DFT results

formula & space group & case & theory & remark & result \\
\hline
orthorhombic Ca4CN4 & Pnma & (101) facet, top layer Ca, then N, N (out of CN), Ca, C (out of CN) and N, from the bulk band edges & r2SCAN & - & ionization energy 2.78 eV \\
monoclinic Zr5HfN6 & C2/m & (10-1) facet, top layer Zr5HfN6, then Zr5HfN6 & r2SCAN & - & work function φ 2.15 eV \\
tetragonal PdHf2 & I4/mmm & (101) facet, top layer Pd, then Hf & r2SCAN & - & work function φ 4.24 eV \\
rhombohedral V2Mg3O8 & R-3m & Mg-site vacancy, at the chemical potential limit most favorable to the defect & r2SCAN with HSE06 band edges & further charges may be stable & energy of formation for net charge +2 with the electron chemical potential at the VBM 3.09 eV; energy of formation for net charge 0 with the electron chemical potential at the VBM 4.65 eV; energy of formation for net charge -1 with the electron chemical potential at the VBM 5.92 eV; energy of formation for net charge -2 with the electron chemical potential at the VBM 7.28 eV \\
orthorhombic InHg2CuS4 & Pmn21 & N atom occupying a S lattice site, lattice site 2a (0 0.16 0.65), growth environment most favourable for its incorporation & r2SCAN with HSE06 band edges & - & formation energy (E_F = E_g/2) 3.69 eV \\
kyanite-type Al2GeO5 & P-1 & O-site vacancy, Wyckoff 2i, x = 0.25, y = 0.51, z = 0.73, growth conditions giving the defect its lowest formation energy & r2SCAN with HSE06 band edges & further charges may be stable & energy of formation for net charge +2 with the electron chemical potential at the VBM -3.20 eV; energy of formation for net charge +1 with the electron chemical potential at the VBM -0.20 eV; energy of formation for net charge 0 with the electron chemical potential at the VBM 2.01 eV \\
monoclinic ordered Hf0.5Zr0.5O2 & Pc & Al-W pair (Al_Zr–W_Hf), ordered alloy phase & HSE06 & some electrons of Al_Zr–W_Hf(-4) may be the host's own; some electrons of W_Hf(-3) may be the host's own & E_b (energy cost of separating the pair) for Al_Zr[−] + W_Hf[3−] ⇌ (Al_Zr-W_Hf)[4−] -0.17 eV \\
cubic quadruple perovskite Mn7LaO12 & - & - & r2SCAN & - & magnetic moment at the O site 0.03 μ_B \\
GaAs & - & Be-Mg pair (Be_Ga–Mg_Ga) & r2SCAN & - & E_b (energy cost of separating the pair) for Be_Ga[−] + Mg_Ga[−] ⇌ (Be_Ga-Mg_Ga)[2−] -0.26 eV \\
rock-salt PbSe & - & As atom occupying a Se lattice site & r2SCAN+rVV10 with HSE06 band edges & - & (0/−) defect level above the top of the valence band 0.00 eV; (0/−) defect level below the bottom of the conduction band 0.72 eV \\
hexagonal CuEuP & P63/mmc & - & r2SCAN & - & NN Cu–P separation 2.33 angstrom; NN Eu–Cu separation 3.11 angstrom \\
monoclinic CrAlY2O6 & P21/c & - & r2SCAN+U & - & cell volume per atom 10.6 A^3/atom \\
trigonal CrTiAs2 & P-3m1 & (01-11) facet, top layer Cr, then 2 As & r2SCAN & - & surface energy σ 1.24 J/m² \\
TiGeTe6 & C2/m & (40-1) surface, ending in Te over half a plane of Te, Te, half a plane of Te and Te & r2SCAN+rVV10 & - & surface energy σ 0.19 J/m² \\
tetragonal CaGeN2 & I-42d & (100) facet, top layer N, then a half-occupied layer of N and Ca2Ge2, from the bulk band edges & r2SCAN & - & ionization energy 4.92 eV \\
G-La2Si2O7 & P21/c & (001) facet, top layer 2 O, then La and SiO, from the bulk band edges & HSE06 & - & electron affinity χ 0.93 eV \\
monoclinic ordered CuInTe1.5S0.5 & C2 & Te antisite on the S site, at the chemical potential limit most favorable to the defect & r2SCAN+rVV10 with HSE06 band edges & - & formation energy (E_F = E_g/2) -0.02 eV \\
β′-As2Te3 & - & (001) facet, top layer 8 Te, then As, from the bulk band edges & r2SCAN+rVV10 & - & electron affinity χ 4.39 eV \\
monoclinic IrP2 & P21/c & Ge atom occupying a P lattice site, Wyck. 4e, frac. coords 0.34 0.62 0.13, defect's lowest-energy growth limit & r2SCAN with HSE06 band edges & - & energy of formation for net charge 0 with the electron chemical potential at the VBM 0.99 eV; energy of formation for net charge -1 with the electron chemical potential at the VBM 1.00 eV \\
monoclinic ordered Hg0.5Cd0.5O & C2/m & (100) facet, top layer O, then HgCd & r2SCAN & - & surface energy σ 0.46 J/m² \\
tetragonal IrIn2O6 & P42/mnm & (110) facet, top layer O, then 2 O & r2SCAN & - & surface relaxation Δz of the outer O atoms (relative to the slab center, outward positive) 0.00 angstrom \\
beta-Zr2N2S & - & (10-10) facet, top layer a half-occupied layer of S, then ZrN & r2SCAN & - & surface energy σ 1.27 J/m² \\
tetragonal PtSe & P42/mmc & (101) facet, top layer Se, then 2 Pt, from the bulk band edges & r2SCAN & - & ionization energy 5.65 eV \\
SrTiN2 & P4/nmm & La on Sr's site & HSE06 & further charges may be stable & (+/0) defect level above the top of the valence band 1.96 eV; (+/0) defect level below the bottom of the conduction band 0.00 eV \\